Computed values

[DD-r2SCANH with spin-orbit coupling] LuYO2(O2) (Cm): calculated band-gap energy = 6.98 eV
[r2SCAN+rVV10] In₂AgI₃ (Pnma), (001)-oriented surface: surface energy per unit area = 0.22 J/m2
[r2SCAN] Be₃₆C₃₆PN₇₁ (Fmm2): formation energy = -0.51 eV atom⁻¹
[r2SCAN] Bi2NiO6 (P42/mnm), (103) surface: surface energy per unit area = 0.94 J/m2
[r2SCAN+rVV10] Sc₂PbO₂ (I4/mmm): G-modulus = 34 GPa, elastic modulus (E) = 89 GPa
[r2SCAN] ZrHf₂Ge₂ (P4/mbm), (111)-oriented surface: electron work function = 4.16 eV
[r2SCAN] W₈Ta (I4/mmm): theoretical density = 18.91 g/cm3, energy above the convex hull of competing phases = 0 meV atom⁻¹, cohesive energy E_c = 8.02 eV atom⁻¹, Fermi-level density of states = 0.35 per eV per atom
[HSE06] CrYO₃ (Pnma): largest site-resolved magnetic moment = 2.40 μ_B, magnetisation μ_0M = 0.00 T, energetic preference for ferromagnetism over the lowest-lying alternative ordering = -28 meV per magnetic atom [expt.: ordered moment = 2.96 μB (for Cr, 4.2 K)]
[r2SCAN] BaPdIn (Pbcm): G-modulus = 13 GPa, elastic modulus (E) = 34 GPa
[r2SCAN+U] VMg₂O₃ (Immm), neutral vanadium vacancy, vanadium-rich environment: defect formation enthalpy ΔH_f = 1.26 eV
[r2SCAN+rVV10] Ag2CdSnTe3S (Cm): theoretical density = 5.83 g/cm3, energy above the convex hull of competing phases = 53 meV atom⁻¹, cohesive energy E_c = 2.98 eV atom⁻¹
[r2SCAN] Hf₄PbSr₂₃O₃₂ (Cmmm), (110)-oriented surface: surface energy per unit area = 0.62 J/m2
[r2SCAN] AgY₄S₂ (Cmcm): bulk modulus K = 76 GPa
[HSE06] MoSn₇Hg₈Ag₁₆Se₃₂ (Cm): calculated band-gap energy = 0.31 eV
[HSE06] ZnCu₂SiTe₃S (Cm): calculated minimum vertical gap between the valence and conduction bands = 1.30 eV, calculated electronic band gap E_g with SOC included = 1.02 eV
[r2SCAN+rVV10] Bi₃Pd₅Ca₂ (Cmc2₁): magnetization M = 0.00 Bohr magnetons per atom
[r2SCAN+rVV10] Ruddlesden-Popper HfSr₂O₄: elongation of the equilibrium crystal habit = 1, flatness of the equilibrium crystal habit = 1.01, Wulff area fraction of the main facet family = 31 %, surface energy weighted by Wulff facet area fractions = 1.198 J/m2, formation energy ΔE_f for a 5 nm crystallite = -3.342 eV atom⁻¹, particle sphericity from the Wulff construction = 0.90
[r2SCAN] BiInPd₆ (P4/mmm), (112)-oriented surface: electron work function = 4.61 eV
[r2SCAN+rVV10] melilite-type CdBa₂Ge₂O₇: volume = 17.1 A^3/atom
[r2SCAN] BiY₃O₇ (Cmcm): volume = 13.8 A^3/atom
[r2SCAN] Zr2FeGe2 (C2/m): theoretical density = 7.37 g/cm3, energy above the convex hull of competing phases = 37 meV atom⁻¹, cohesive energy E_c = 5.44 eV atom⁻¹, Fermi-level density of states = 0.41 per eV per atom
[r2SCAN+rVV10] CuZr₂Ge₄ (Amm2): formation energy = -0.36 eV atom⁻¹
[r2SCAN] Mg2Cu3Zn (R-3m): bulk modulus K = 98 GPa
[r2SCAN+DMFT at 600 K with a fixed double counting] InFe₇N₂ (Fm-3m), double counting: fixed, kelvin: 600: magnetic-ion share of the DMFT DOS at the gap edge where that share is smaller (0 if gapless or if a wide band sets the gap) = 0.00 %
[r2SCAN+rVV10] FeErB (P4/nmm): formation energy = -0.35 eV atom⁻¹
[r2SCAN] Ga₃Fe₃Mn₂ (Pmmm): mean formation energy of a set of vacancies = 0.54 eV
[r2SCAN] TiZr₂N (P6₃/mmc): calculated band-gap energy = 0.00 eV
[HSE06] HgNO₃ (P2₁): calculated band-gap energy = 4.30 eV
[HSE06] Cu₂RbI₃ (Pnma): calculated band-gap energy = 3.59 eV
[r2SCAN] Ta₃Te₄S₂ (C2/m): G-modulus = 17 GPa, elastic modulus (E) = 42 GPa
[r2SCAN] Bi₂Ba₃O₆ (I4/mmm), (101)-oriented surface: valence band maximum below the vacuum level = 2.94 eV
[the study of adsorption in HSE06 (starting from r2SCAN+rVV10's structures)] InCd₂AgSe₄ (I-42m), (101)-oriented surface (remark: at this coverage): H adsorption energy (HSE06) = 1.06 eV